Calculated properties

Y<sub>2</sub>MnS<sub>4</sub>(130) (Cmc2<sub>1</sub>), outermost layer S, subsurface Y and S, from the bulk band edges; HSE06; ionisation energy 5.44 eV
PdSiS<sub>3</sub>(001) (C2/m), outermost layer S, subsurface Si; r2SCAN+rVV10; S surface-atom displacement along the outward normal, referenced to the slab center -0.01 Å
Sc<sub>4</sub>MgPd<sub>5</sub> (P4/mmm), V<sub>Mg</sub> (q = 0) center, Mg-rich conditions; r²SCAN; formation energy before relaxation 2.06 eV; Δμ<sub>tot</sub> 0.0 μB
C<sub>18</sub>H<sub>36</sub>La<sub>2</sub>O<sub>18</sub>S<sub>6</sub>(01-1) (P-1), outermost layer H (out of CH<sub>2</sub>), subsurface H (out of H<sub>2</sub>S), half a plane of H, HS (out of H<sub>2</sub>S), O, CH (out of CH<sub>2</sub>) and CO, from the bulk band edges; HSE06; ionisation energy 6.00 eV
InP<sub>4</sub>N<sub>7</sub>(100) (Pmn2<sub>1</sub>), outermost layer P, subsurface N; r²SCAN; work function 6.38 eV
Ba<sub>4</sub>RhO<sub>6</sub>(11-20) (R-3c), outermost layer 2 Ba, subsurface 2 O, from the bulk band edges; HSE06; electron affinity (EA) 1.70 eV
bcc Ba(110), outermost layer Ba, subsurface Ba; r²SCAN; azimuthally averaged tensile surface stress 0.0 N/m
zincblende MgSe (F-43m), As<sub>Se</sub> center; r2SCAN+rVV10 with HSE06 band edges; zero-phonon line (ZPL) for electron capture at q = 0 1.97 eV; relaxation energy E<sub>rel</sub> (electron capture, initial charge 0) 0.57 eV; mean phonon energy ħω for electron capture at q = 0 33 meV; lower bound to the Huang-Rhys S factor for electron capture at a centre in charge state 0 17.1; classical energy barrier to non-radiative electron capture by the defect in charge state 0 0.86 eV; peak photon energy emitted if electron capture by the 0 charge state is radiative 1.40 eV
BaPdTeO<sub>6</sub> (P312), O<sub>i</sub> center; r2SCAN with HSE06 band edges; transition level ε(0/+) measured from the VBM 1.06 eV; transition level ε(0/+) measured down from the CBM 2.26 eV
BaLaAuSeS<sub>2</sub> (Cmcm), H<sub>i</sub> center, in the growth regime where the defect forms most readily; r2SCAN+rVV10 with HSE06 band edges; energy of formation for net charge +1 with the electron chemical potential at the VBM 0.23 eV; energy of formation for net charge -1 with the electron chemical potential at the VBM 3.17 eV
Cu<sub>2</sub>BeGeTe<sub>4</sub>(110) (I-4), outermost layer CuGeTe<sub>2</sub>, subsurface CuBeTe<sub>2</sub>; r2SCAN+rVV10; work function 5.14 eV
Ni<sub>0.938</sub>Cr<sub>0.062</sub>O (Fm-3m), random mixed crystal; r2SCAN+U; ΔH<sub>mix</sub> 15.8 meV per atom; enthalpic interaction parameter 0.538 eV per shared site; mass density 6.68 g/cc; volume in excess of the Vegard's law prediction -1.0 %